Calculated properties

[dielectric-dependent r²SCAN hybrid on r²SCAN geometries] GaAs (F-43m), Ga-site Fe at a perfect 60° dislocation with Ga core, Burgers vector 1/2⟨110⟩, line along ⟨110⟩, glide plane (111), core structure: glide set, with a 5/7 ring and a single period, one defect per 16.0 Å of line (remark: the same calculation in r2SCAN missed its lab check in Si; includes the potential of a charged line, which depends on the cell): binding energy to the dislocation in charge state -1 (positive = attractive) = 0.49 eV
[r2SCAN] Si (Fd-3m), palladium on the silicon site at the undissociated screw dislocation, Burgers vector 1/2⟨110⟩, line along ⟨110⟩, core structure: glide set, reconstructed with a double period, one defect per 15.4 Å of line (remark: this method missed its lab check): defect–dislocation interaction energy, attraction counted as positive, Fermi energy 0.21 eV above the valence band edge = 1.68 eV, defect–dislocation interaction energy, attraction counted as positive, Fermi energy 0.57 eV above the valence band edge = 1.71 eV